Simulation summary

PtCd2Ag2 (#8)
functional: AM05
remark: doubtful: it includes the strain energy of another functional's geometry
ΔH_mix relative to PtAg4 (I4/m) and PtCd4 (I4/m): -58.11 meV atom⁻¹